Simulation summary

HSE06 on r²SCAN geometries gives an O atom (bonded to 1 In and 2 Zn; 2.73 Å from the defect) at interstitial H (charge -1; as a hydroxyl; nearest metals Zn at 2.5 Å, Zn at 2.5 Å, Zn at 2.5 Å, Zn at 2.8 Å and Ga at 3.2 Å) in amorphous In-Ga-Zn oxide (In:Ga:Zn = 1:1:4) (remark: such values missed their lab check; a learned potential made the glass; it may ionize in a larger cell; metals trap two of the electrons, and in HSE06 such forms are almost never as stable as charge +1) a quadrupole coupling C_Q of ¹⁷O of 4.16 MHz.
r2SCAN meta-GGA predicts that an O atom (bonded to 1 In and 2 Zn; to 2 In and 2 Zn without the defect; 2.50 Å from the defect) at an O vacancy (charge +2; the missing O was bonded to 1 Ga and 3 Zn; nearest metals Zn at 2.3 Å, Zn at 2.4 Å, Zn at 2.6 Å, Ga at 3.0 Å and Zn at 3.4 Å) in amorphous In-Ga-Zn oxide (In:Ga:Zn = 2:1:3) (remark: such values missed their lab check; a learned potential made the glass) has a quadrupole coupling C_Q of ¹⁷O of 5.29 MHz and a field-gradient asymmetry η of 0.15.
LAK on r²SCAN geometries predicts that an O atom (bonded to 2 In and 2 Zn; to 2 In and 1 Zn without the defect; 1.81 Å from the defect) at an O vacancy (charge +2; the missing O was bonded to 2 In and 2 Zn; nearest metals Zn at 1.8 Å, In at 2.3 Å, In at 2.3 Å, Zn at 2.8 Å and Ga at 3.3 Å) in amorphous indium gallium zinc oxide with an atomic ratio of In:Ga:Zn = 1:1:2 (remark: such values missed their lab check; a learned potential made the glass; the sign means little, as η is near 1) has a quadrupole coupling C_Q of ¹⁷O of 2.52 MHz.
HSE06 on r²SCAN geometries gives an O atom (bonded to 2 In and 1 Zn; 2.89 Å from the defect) at an O vacancy holding two H (charge +2; as one H on metal and a hydroxyl; the missing O was bonded to 4 In; nearest metals In at 1.9 Å, In at 2.4 Å, In at 2.5 Å, In at 2.9 Å and Zn at 3.5 Å) in amorphous InZnO_x (In/Zn = 2/1) (remark: such values missed their lab check; a learned potential made the glass) a quadrupole coupling C_Q of ¹⁷O of 5.06 MHz.
LAK on r²SCAN geometries gives an O atom (bonded to 3 In and 1 Ga; 3.17 Å from the defect) at an O vacancy holding two H (charge 0; as two H on metals; the missing O was bonded to 4 In; nearest metals In at 2.1 Å, In at 2.2 Å, In at 2.4 Å, In at 2.6 Å and In at 3.8 Å) in amorphous indium gallium zinc oxide with an atomic ratio of In:Ga:Zn = 3:1:1 (remark: such values missed their lab check; a learned potential made the glass; the structure isn't a minimum in HSE06; the sign means little, as η is near 1) a quadrupole coupling C_Q of ¹⁷O of 1.70 MHz.
r²SCAN with semicore states gives an O atom (bonded to 1 Ga and 3 Zn at 1.93 to 2.02 Å) in amorphous GaZnO_x (Ga/Zn = 2/1) (quenched, defect-free, sample ID 3) (remark: such values missed their lab check; a learned potential made the glass) a quadrupole coupling C_Q of ¹⁷O of -2.68 MHz.
LAK on r²SCAN geometries predicts that an O atom (bonded to 2 In and 1 Ga; 2.44 Å from the defect) at interstitial H (charge +1; as a hydroxyl; nearest metals Ga at 2.4 Å, Ga at 2.5 Å, Ga at 3.2 Å, Ga at 3.2 Å and In at 3.5 Å) in amorphous indium gallium zinc oxide with an atomic ratio of In:Ga:Zn = 2:3:1 (remark: such values missed their lab check; a learned potential made the glass; includes a lasting rearrangement of the glass) has a quadrupole coupling C_Q of ¹⁷O of 6.18 MHz.
HSE06 on r²SCAN geometries gives an O atom (bonded to 2 Ga and 1 Zn; 2.85 Å from the defect) at interstitial H (charge -1; as a hydroxyl; nearest metals Ga at 2.3 Å, Ga at 2.4 Å, Ga at 2.6 Å, Ga at 2.7 Å and Zn at 3.1 Å) in amorphous GaZnO_x (Ga/Zn = 5/1) (remark: such values missed their lab check; a learned potential made the glass; metals trap two of the electrons) a quadrupole coupling C_Q of ¹⁷O of 5.79 MHz.
LAK on r²SCAN geometries gives an O atom (bonded to 3 In and 1 Zn at 1.97 to 2.28 Å) in amorphous In-Zn oxide (In:Zn = 1:1) (defect-free, quenched sample 6) (remark: such values missed their lab check; a learned potential made the glass) a quadrupole coupling C_Q of ¹⁷O of -2.69 MHz.
LAK on r²SCAN geometries predicts that an O atom (bonded to 2 In and 1 Ga; 3.61 Å from the defect) at interstitial H (charge -1; as H on metal; nearest metals In at 1.8 Å, Ga at 1.9 Å, Ga at 2.3 Å, In at 2.6 Å and Ga at 3.7 Å) in amorphous indium gallium zinc oxide with an atomic ratio of In:Ga:Zn = 3:2:1 (remark: such values missed their lab check; a learned potential made the glass; usually not the lowest form at this charge; includes a lasting rearrangement of the glass; the sign means little, as η is near 1) has a quadrupole coupling C_Q of ¹⁷O of -4.47 MHz.
r²SCAN with semicore states predicts that an O atom (bonded to 2 In and 2 Zn at 1.99 to 2.34 Å) in amorphous indium gallium zinc oxide with an atomic ratio of In:Ga:Zn = 5:1:6 (quenched, defect-free, sample ID 6) (remark: such values missed their lab check; a learned potential made the glass) has a quadrupole coupling C_Q of ¹⁷O of -2.07 MHz.
r2SCAN meta-GGA gives an O atom (bonded to 4 In; 3.54 Å from the defect) at an O vacancy (charge 0; the missing O was bonded to 3 In; nearest metals In at 1.8 Å, In at 1.9 Å, In at 2.4 Å, Zn at 3.0 Å and In at 3.8 Å) in amorphous In-Zn oxide (In:Zn = 5:1) (remark: such values missed their lab check; a learned potential made the glass) a quadrupole coupling C_Q of ¹⁷O of 1.23 MHz and a field-gradient asymmetry η of 0.84.
r2SCAN meta-GGA gives an O atom (neighbours In at 2.12 Å (which has 5 O), In at 2.22 Å (6 O), In at 2.26 Å (6 O), In at 2.26 Å (6 O); 2.33 Å from the defect) at an O vacancy (charge +2; the missing O was bonded to 2 In and 1 Ga; nearest metals Ga at 2.3 Å, In at 2.5 Å, In at 2.5 Å, Ga at 2.6 Å and In at 2.9 Å) in amorphous InGaO_x (In/Ga = 3/1) (remark: such values missed their lab check; a learned potential made the glass) a quadrupole coupling C_Q of ¹⁷O of -1.37 MHz and a field-gradient asymmetry η of 0.52.
HSE06 on r²SCAN geometries gives an O atom (bonded to 4 Zn; 3.56 Å from the defect) at an O vacancy (charge 0; the missing O was bonded to 2 In and 2 Zn; nearest metals In at 1.5 Å, Zn at 2.0 Å, In at 2.5 Å, Zn at 2.5 Å and Zn at 3.3 Å) in amorphous InZnO_x (In/Zn = 1/5) (remark: such values missed their lab check; a learned potential made the glass; includes a lasting rearrangement of the glass) a quadrupole coupling C_Q of ¹⁷O of 3.33 MHz.
LAK on r²SCAN geometries predicts that an O atom (bonded to 3 In and 1 Zn; to 4 In without the defect; 1.46 Å from the defect) at an O vacancy with one H 3.7 Å away (charge +1; as H on metal; the missing O was bonded to 3 In and 1 Zn; the metals nearest to the vacant site are Zn at 1.6 Å, In at 2.1 Å, In at 2.6 Å, Zn at 3.0 Å and In at 3.0 Å) in amorphous indium gallium zinc oxide with an atomic ratio of In:Ga:Zn = 5:1:3 (remark: such values missed their lab check; a learned potential made the glass; the sign means little, as η is near 1) has a quadrupole coupling C_Q of ¹⁷O of 2.83 MHz.
LAK on r²SCAN geometries gives an O atom (bonded to 1 In and 3 Zn at 1.98 to 2.16 Å) in amorphous InZnO_x (In/Zn = 1/3) (quenched, defect-free, sample ID 5) (remark: such values missed their lab check; a learned potential made the glass) a quadrupole coupling C_Q of ¹⁷O of -1.89 MHz.
HSE06 on r²SCAN geometries predicts that an O atom (bonded to 3 Ga; 2.78 Å from the defect) at an O vacancy (charge 0; the missing O was bonded to 1 In and 2 Ga; nearest metals Ga at 1.4 Å, In at 1.7 Å, Ga at 2.6 Å, Ga at 3.5 Å and Ga at 3.5 Å) in amorphous InGaO_x (In/Ga = 1/5) (remark: such values missed their lab check; a learned potential made the glass; includes a lasting rearrangement of the glass) has a quadrupole coupling C_Q of ¹⁷O of 4.83 MHz.
r2SCAN meta-GGA gives an O atom (bonded to 4 Zn; 3.40 Å from the defect) at an O vacancy with one H 3.8 Å away (charge -1; as H on metal; the missing O was bonded to 2 Ga and 1 Zn; the metals nearest to the vacant site are Zn at 1.7 Å, Ga at 1.8 Å, Zn at 2.1 Å, Zn at 2.4 Å and Zn at 2.8 Å) in amorphous GaZnO_x (Ga/Zn = 1/2) (remark: such values missed their lab check; a learned potential made the glass; metals trap two of the electrons, and in HSE06 such forms are almost never as stable as charge +1) a quadrupole coupling C_Q of ¹⁷O of -2.73 MHz and a field-gradient asymmetry η of 0.57.
r2SCAN meta-GGA gives an O atom (bonded to 1 In and 2 Ga; 2.74 Å from the defect) at an O vacancy holding two H (charge +2; as one H on metal and a hydroxyl; the missing O was bonded to 3 Ga and 1 Zn; nearest metals Ga at 1.8 Å, Ga at 2.0 Å, Ga at 2.4 Å, Zn at 2.7 Å and Ga at 3.5 Å) in amorphous indium gallium zinc oxide with an atomic ratio of In:Ga:Zn = 1:4:1 (remark: such values missed their lab check; a learned potential made the glass) a quadrupole coupling C_Q of ¹⁷O of 3.82 MHz and a field-gradient asymmetry η of 0.82.
HSE06 on r²SCAN geometries gives an O atom (bonded to 1 In and 3 Zn; 3.51 Å from the defect) at an O vacancy holding one H (charge +1; as H on metal; the missing O was bonded to 1 In, 1 Ga and 1 Zn; nearest metals Ga at 1.8 Å, Zn at 2.3 Å, In at 2.6 Å, Ga at 3.2 Å and Zn at 3.3 Å) in amorphous indium gallium zinc oxide with an atomic ratio of In:Ga:Zn = 1:2:1 (remark: such values missed their lab check; a learned potential made the glass) a quadrupole coupling C_Q of ¹⁷O of 3.41 MHz.
HSE06 on r²SCAN geometries gives an O atom (bonded to 1 Ga and 2 Zn; 2.60 Å from the defect) at interstitial H (charge -1; as H on metal; nearest metals Zn at 1.6 Å, Zn at 2.0 Å, Zn at 3.2 Å, Ga at 3.2 Å and Zn at 3.5 Å) in amorphous GaZnO_x (Ga/Zn = 1/1) (remark: such values missed their lab check; a learned potential made the glass; usually not the lowest form at this charge) a quadrupole coupling C_Q of ¹⁷O of 5.45 MHz.
r²SCAN with semicore states gives an O atom (bonded to 4 In at 2.09 to 2.27 Å) in In₂O₃ with an amorphous structure (quenched, defect-free, sample ID 5) (remark: such values missed their lab check; a learned potential made the glass) a quadrupole coupling C_Q of ¹⁷O of 2.98 MHz.
LAK on r²SCAN geometries gives an O atom (bonded to 3 Ga; 3.12 Å from the defect) at an O vacancy with one H 2.9 Å away (charge -1; as H on metal; the missing O was bonded to 3 Ga; the metals nearest to the vacant site are Ga at 1.3 Å, Ga at 1.6 Å, Ga at 2.6 Å, Ga at 3.5 Å and Ga at 3.5 Å) in amorphous Ga2O3 (remark: such values missed their lab check; a learned potential made the glass; metals trap two of the electrons) a quadrupole coupling C_Q of ¹⁷O of 4.51 MHz.
r2SCAN meta-GGA gives an O atom (bonded to 3 In and 1 Zn; to 3 In without the defect; 2.82 Å from the defect) at interstitial H (charge -1; as H on metal; nearest metals Zn at 1.7 Å, In at 1.8 Å, Ga at 2.8 Å, In at 3.3 Å and In at 3.4 Å) in amorphous In-Ga-Zn oxide (In:Ga:Zn = 4:1:1) (remark: such values missed their lab check; a learned potential made the glass; usually not the lowest form at this charge) a quadrupole coupling C_Q of ¹⁷O of 2.90 MHz and a field-gradient asymmetry η of 0.37.
HSE06 on r²SCAN geometries predicts that an O atom (bonded to 5 Zn; 3.15 Å from the defect) at an O vacancy with one H 2.1 Å away (charge -1; as H on metal; the missing O was bonded to 1 Ga and 2 Zn; the metals nearest to the vacant site are Ga at 1.4 Å, Zn at 1.7 Å, Zn at 1.7 Å, Zn at 2.9 Å and Ga at 3.2 Å) in amorphous GaZnO_x (Ga/Zn = 1/5) (remark: such values missed their lab check; a learned potential made the glass; metals trap two of the electrons, and in HSE06 such forms are almost never as stable as charge +1) has a quadrupole coupling C_Q of ¹⁷O of -1.10 MHz.
r2SCAN meta-GGA predicts that an O atom (bonded to 3 In and 1 Zn; 3.09 Å from the defect) at interstitial H (charge +1; as a hydroxyl; nearest metals In at 2.4 Å, In at 2.4 Å, Ga at 2.4 Å, Zn at 2.6 Å and Zn at 3.2 Å) in amorphous In-Ga-Zn oxide (In:Ga:Zn = 3:1:2) (remark: such values missed their lab check; a learned potential made the glass) has a quadrupole coupling C_Q of ¹⁷O of -1.11 MHz and a field-gradient asymmetry η of 0.54.
r2SCAN meta-GGA predicts that an O atom (bonded to 1 Ga and 3 Zn; 3.36 Å from the defect) at interstitial H (charge -1; as H on metal; nearest metals Zn at 1.6 Å, Zn at 1.7 Å, Zn at 2.8 Å, Zn at 2.8 Å and Ga at 2.9 Å) in amorphous indium gallium zinc oxide with an atomic ratio of In:Ga:Zn = 1:3:6 (remark: such values missed their lab check; a learned potential made the glass; usually not the lowest form at this charge; includes a lasting rearrangement of the glass) has a quadrupole coupling C_Q of ¹⁷O of 1.87 MHz and a field-gradient asymmetry η of 0.78.
HSE06 on r²SCAN geometries predicts that an O atom (bonded to 1 Ga and 3 Zn; 2.98 Å from the defect) at interstitial H (charge -1; as a hydroxyl; nearest metals Zn at 2.3 Å, Zn at 2.4 Å, In at 3.0 Å, Ga at 3.0 Å and In at 3.0 Å) in melt-quenched amorphous InGaZnO₄ (quench rate 270 K/ps) (remark: such values missed their lab check; a learned potential made the glass; metals trap two of the electrons, and in HSE06 such forms are almost never as stable as charge +1) has a quadrupole coupling C_Q of ¹⁷O of 2.13 MHz.
HSE06 on r²SCAN geometries predicts that an O atom (bonded to 3 In; 3.34 Å from the defect) at interstitial H (charge -1; as H on metal; nearest metals Ga at 1.5 Å, In at 2.3 Å, Ga at 3.2 Å, In at 3.3 Å and Ga at 3.3 Å) in amorphous InGaO_x (In/Ga = 1/1) (remark: such values missed their lab check; a learned potential made the glass; usually not the lowest form at this charge) has a quadrupole coupling C_Q of ¹⁷O of 6.15 MHz.
HSE06 on r²SCAN geometries predicts that an O atom (bonded to 1 In and 2 Ga; 2.40 Å from the defect) at an O vacancy (charge +2; the missing O was bonded to 1 In and 2 Ga; nearest metals Ga at 2.0 Å, Ga at 2.1 Å, In at 2.2 Å, Ga at 3.3 Å and Ga at 3.5 Å) in amorphous In-Ga oxide (In:Ga = 1:2) (remark: such values missed their lab check; a learned potential made the glass) has a quadrupole coupling C_Q of ¹⁷O of 6.41 MHz.
r2SCAN meta-GGA gives an O atom (bonded to 3 In and 1 Zn; to 2 In and 2 Zn without the defect; 1.91 Å from the defect) at an O vacancy holding one H (charge +1; as H on metal; the missing O was bonded to 1 In and 3 Zn; nearest metals Zn at 1.7 Å, In at 1.9 Å, Zn at 2.2 Å, Zn at 2.7 Å and In at 3.3 Å) in amorphous InZnO_x (In/Zn = 1/2) (remark: such values missed their lab check; a learned potential made the glass) a quadrupole coupling C_Q of ¹⁷O of 2.80 MHz and a field-gradient asymmetry η of 0.77.